gallium monoarsenide (GaAs) in P42/mnm
functional: r2SCAN+D3(BJ)
remark: doubtful: it includes the strain energy of another functional's geometry
formation energy per atom: -0.35 eV atom⁻¹
experiment: GaAs (F-43m): formation enthalpy = -71 kJ/mol, or -0.368 eV/atom (298 K)

Rh2In3 in P-3m1
functional: r2SCAN+SOC
formation energy per atom: -0.46 eV atom⁻¹

KCrOsO6 in P312
functional: DFT (PBEsol)
remark: not the ground state; doubtful
formation energy per atom: -1.49 eV atom⁻¹

Ni3Si4 in C2/m
functional: DFT (LDA)
remark: doubtful: it includes the strain energy of another functional's geometry
formation energy per atom: -0.50 eV atom⁻¹

Cs2NaLaBr4Cl2 in I4/mmm
functional: DFT (r2SCAN)
formation energy per atom: -2.32 eV atom⁻¹

CdZn6O7 in C2
functional: MACE-MPA-0+D3(BJ) (machine-learned potential)
formation energy per atom: -1.50 eV atom⁻¹

Cu2In3GaTe8 in F222
functional: mBEEF
remark: doubtful: it includes the strain energy of another functional's geometry
formation energy per atom: -0.27 eV atom⁻¹

Pt3S2Te2Se2, 2D sheet
functional: DFT (LDA)
remark: doubtful: it includes the strain energy of another functional's geometry
formation energy per atom: -0.33 eV atom⁻¹